Calculated properties

Task: estimate the AM05 result for MgNiO2 (space group #156) (remark: doubtful).
Answer: conduction-band effective mass 2.71 m₀

Task: estimate the DFT (LDA) result for alpha-BeCl2 (+3% uniaxial strain along [001]).
Answer: conduction-band effective mass 0.37 m₀

Task: estimate the DFT (r2SCAN) result for Cu4InGa3O8 (space group #164) (+2.25% shear strain between [11-20] and [0001]).
Answer: conduction-band effective mass 0.56 m₀

Q: What does DFT (PBEsol) give for GeSc2Se2Te2 (space group Imm2) (remark: doubtful: the gap is so narrow that the bands may be inverted)?
A: The conduction-band effective mass is 0.39 m₀.

Q: What does TASK give for AgTlTe (space group #62) (remark: doubtful)?
A: The conduction-band effective mass is 0.24 m₀.

Q: What does GLLB-SC give for GeSi7C8 (space group #156)?
A: The conduction-band effective mass is 0.35 m₀.

Q: What does PBE+D2 give for TiSiC2 (space group #156) (+0.75% biaxial strain in the (0001) plane)?
A: The conduction-band effective mass is 0.30 m₀.

Task: estimate the DFT (PBEsol) result for orthorhombic CaBr2.
Answer: conduction-band effective mass 0.79 m₀

Task: estimate the AM05 result for YNbO4 (space group #115) (remark: doubtful).
Answer: conduction-band effective mass 0.60 m₀

Task: estimate the PBE+D3(BJ) result for LiCaHGeO4 (space group #4).
Answer: conduction-band effective mass 0.47 m₀

Task: estimate the DFT (PBE) result for TlCl (space group #221).
Answer: conduction-band effective mass 0.25 m₀
Experiment gives TlCl (Pm-3m) an electron mass of 0.56 m_e (polaron mass, cyclotron resonance).

Task: estimate the r2SCAN+D3(BJ) result for NbOBr3 (space group #12).
Answer: conduction-band effective mass 2.07 m₀

Task: estimate the WC result for MgSnZn2O4 (space group #111) (remark: doubtful).
Answer: conduction-band effective mass 0.41 m₀

Q: What does GLLB-SC give for anti-Ruddlesden–Popper Ba4As2O (space group #139) (+2.4% biaxial strain in the (100) plane)?
A: The conduction-band effective mass is 0.32 m₀.

Q: What does DFT (PBEsol) give for In2AlPAs2 (space group #44) (+1.5% shear strain between [010] and [001])?
A: The conduction-band effective mass is 0.05 m₀.

Q: What does DFT (PBE) give for Ba2Bi2O2Se3 (space group #12)?
A: The conduction-band effective mass is 0.34 m₀.

Task: estimate the DFT (PBEsol) result for HfZr3O8 (space group C222).
Answer: conduction-band effective mass 0.61 m₀

Q: What does DFT (PBE) give for Pb2TiSnO6 (space group #225) (+2% uniaxial strain along [110], other dimensions held)?
A: The conduction-band effective mass is 0.31 m₀.

Task: estimate the DFT (LDA) result for BrF3 (space group #36) (+3% uniaxial strain along [001], other dimensions held).
Answer: conduction-band effective mass 1.48 m₀

Task: estimate the DFT (PBEsol) result for BaSrTi2O6 (space group #123).
Answer: conduction-band effective mass 0.56 m₀

Task: estimate the DFT (LDA) result for Zn2Ge3Pb3O8 (space group #99) (remark: doubtful: the gap is so narrow that the bands may be inverted).
Answer: conduction-band effective mass 0.56 m₀

Q: What does DFT (LDA) give for B2NP (space group #187) (at 1 GPa)?
A: The conduction-band effective mass is 0.08 m₀.

Q: What does DFT (PBE) give for Mn2PCl (space group #166)?
A: The conduction-band effective mass is 0.77 m₀.

Task: estimate the rSCAN result for Al6P5As (space group #156) (at 1 GPa).
Answer: conduction-band effective mass 0.32 m₀

Q: What does DFT (LDA) give for Ga2CS (space group #156)?
A: The conduction-band effective mass is 0.36 m₀.

Q: What does DFT (PBE) give for ZrSnS4 (space group #74)?
A: The conduction-band effective mass is 0.21 m₀.

Task: estimate the DFT (PBEsol) result for Pb2ZrTiO6 (space group #99) (remark: doubtful).
Answer: conduction-band effective mass 0.83 m₀

Task: estimate the DFT (PBEsol) result for Y4ZnN4O (space group #215).
Answer: conduction-band effective mass 0.40 m₀

Task: estimate the DFT (r2SCAN) result for LaAlTa2O8 (space group #5) (-1% biaxial strain in the (100) plane).
Answer: conduction-band effective mass 0.89 m₀

Task: estimate the DFT (PBE) result for SnSi4C5 (space group #160).
Answer: conduction-band effective mass 0.39 m₀

Q: What does DFT (PBEsol) give for Mg3Ti2O7 (space group Cmc21) (+1.2% biaxial strain in the (001) plane)?
A: The conduction-band effective mass is 2.67 m₀.

Task: estimate the DFT (r2SCAN) result for HfGeO4 (space group P-4m2).
Answer: conduction-band effective mass 0.29 m₀